{"compound": "Cu2InGaSe4", "space_group": "I-4", "method": "SOGGA", "second-order elastic constant C33 [GPa]": 32.43, "second-order elastic constant C44 [GPa]": 5.25, "ν_VRH": 0.317, "polycrystalline longitudinal elastic wave velocity vl [km s⁻¹]": 2.689, "speed of sound (shear waves, polycrystal) [km s⁻¹]": 1.391, "Debye characteristic temperature from elastic data [K]": 161.7}
{"compound": "Y6Al3O2", "space_group": "I4/mmm", "method": "PBEsol", "second-order elastic constant C33 [GPa]": 100.4, "second-order elastic constant C44 [GPa]": 16.62, "ν_VRH": 0.324, "polycrystalline longitudinal elastic wave velocity vl [km s⁻¹]": 5.019, "speed of sound (shear waves, polycrystal) [km s⁻¹]": 2.561, "Debye characteristic temperature from elastic data [K]": 301.5}
{"compound": "Zr2RuNiBi2", "space_group": "I-42d", "method": "HSE06", "second-order elastic constant C33 [GPa]": 228.4, "second-order elastic constant C44 [GPa]": 59.46, "ν_VRH": 0.290, "polycrystalline longitudinal elastic wave velocity vl [km s⁻¹]": 4.636, "speed of sound (shear waves, polycrystal) [km s⁻¹]": 2.522, "Debye characteristic temperature from elastic data [K]": 304.5}
{"compound": "Ba2CaS3", "space_group": "#164", "method": "r2SCAN", "second-order elastic constant C33 [GPa]": 83.10, "second-order elastic constant C44 [GPa]": 37.19, "ν_VRH": 0.254, "polycrystalline longitudinal elastic wave velocity vl [km s⁻¹]": 4.764, "speed of sound (shear waves, polycrystal) [km s⁻¹]": 2.735, "Debye characteristic temperature from elastic data [K]": 292.4}
{"compound": "AlNiO3", "space_group": "#161", "method": "r2SCAN", "second-order elastic constant C33 [GPa]": 413.4, "second-order elastic constant C44 [GPa]": 107.7, "maximum site-projected spin moment [μB]": 0.924, "ν_VRH": 0.297, "polycrystalline longitudinal elastic wave velocity vl [km s⁻¹]": 8.836, "speed of sound (shear waves, polycrystal) [km s⁻¹]": 4.748}
{"compound": "CdBe3S3Te", "space_group": "R3m", "method": "PBEsol", "second-order elastic constant C33 [GPa]": 120.1, "second-order elastic constant C44 [GPa]": 31.58, "ν_VRH": 0.286, "polycrystalline longitudinal elastic wave velocity vl [km s⁻¹]": 5.451, "speed of sound (shear waves, polycrystal) [km s⁻¹]": 2.982, "Debye characteristic temperature from elastic data [K]": 374.2}
{"compound": "F5Pb2Rb", "space_group": "#139", "method": "vdW-DF3-opt2", "second-order elastic constant C33 [GPa]": 33.54, "second-order elastic constant C44 [GPa]": 8.43, "ν_VRH": 0.282, "polycrystalline longitudinal elastic wave velocity vl [km s⁻¹]": 2.773, "speed of sound (shear waves, polycrystal) [km s⁻¹]": 1.528, "Debye characteristic temperature from elastic data [K]": 192.1}
{"compound": "BaCu2F2S2Sr", "space_group": "#99", "method": "LDA", "second-order elastic constant C33 [GPa]": 120.1, "second-order elastic constant C44 [GPa]": 51.34, "ν_VRH": 0.297, "polycrystalline longitudinal elastic wave velocity vl [km s⁻¹]": 5.059, "speed of sound (shear waves, polycrystal) [km s⁻¹]": 2.719, "Debye characteristic temperature from elastic data [K]": 354.1}
{"compound": "MgCoGa", "space_group": "P4/nmm", "method": "r2SCAN", "second-order elastic constant C33 [GPa]": 140.6, "second-order elastic constant C44 [GPa]": 24.37, "ν_VRH": 0.295, "polycrystalline longitudinal elastic wave velocity vl [km s⁻¹]": 4.983, "speed of sound (shear waves, polycrystal) [km s⁻¹]": 2.686, "Debye characteristic temperature from elastic data [K]": 356.9}
{"compound": "tin(II) bromide", "space_group": "#164", "method": "r2SCAN+rVV10", "second-order elastic constant C33 [GPa]": 18.69, "second-order elastic constant C44 [GPa]": 6.95, "ν_VRH": 0.299}
{"compound": "Sr2Rh2GeSi", "space_group": "P4mm", "method": "PBEsol", "second-order elastic constant C33 [GPa]": 24.11, "second-order elastic constant C44 [GPa]": 26.71, "ν_VRH": 0.177, "polycrystalline longitudinal elastic wave velocity vl [km s⁻¹]": 3.739, "speed of sound (shear waves, polycrystal) [km s⁻¹]": 2.342, "Debye characteristic temperature from elastic data [K]": 267.8}
{"compound": "Cs2S4ScY", "space_group": "#164", "method": "HSE06", "second-order elastic constant C33 [GPa]": 95.08, "second-order elastic constant C44 [GPa]": 24.78, "ν_VRH": 0.250, "polycrystalline longitudinal elastic wave velocity vl [km s⁻¹]": 4.563, "speed of sound (shear waves, polycrystal) [km s⁻¹]": 2.633, "Debye characteristic temperature from elastic data [K]": 288.8}